Calculated properties

Fe4Cu5 [I4/mmm]
functional: DFT-r2SCAN
K$_0$: 155 GPa

Sn2SSe3 [Pmn21]
functional: PET-OMAD-S+D3(BJ) (machine-learned potential)
K$_0$: 44 GPa